With HSE06, we obtain for Ti2Ir (space group I4/mcm) a computed band gap of 0.00 eV.

Calculations on bromellite (BeO) (biaxial ε_∥ = -0.75%, (11-20) plane) with TASK yield a computed band gap of 10.02 eV. Experimentally, unstrained BeO (P63mc) has a band gap of 10.6 eV.

With HSE06, we obtain for Cd1 Cu2 Ge1 S2 Se2 (space group C2, no. 5) a computed band gap of 1.23 eV.

Calculations on AgAl7 (space group P-1) with r²SCAN yield a computed band gap of 0.00 eV.